DFT results

| crystal | symmetry | system | functional | remark | substitution energy [eV] |
|---|---|---|---|---|---|
| TiAl3-type Ga$_3$Hf | - | In$_{\mathrm{Ga}}$ defect (site 2 of 2), 1 in 27 | PET-OMat-S (machine-learned potential) | - | 0.46 |
| MgGeP$_2$ | I$\bar{4}$2d | Rh$_{\mathrm{Mg}}$ defect, 1 in 8 | DFT-r2SCAN | - | 1.37 |
| Cu$_3$Pt | I4/mmm | Pd$_{\mathrm{Cu}}$ defect (site 2 of 2), 1 in 24 | mBEEF | doubtful: it includes the strain energy of another functional's geometry | 0.16 |
| Mo$_3$WSe$_6$Te$_2$ | Pmm2 | Br$_{\mathrm{Te}}$ defect, 1 in 4 | DFT (LDA) | doubtful: it includes the strain energy of another functional's geometry | 0.09 |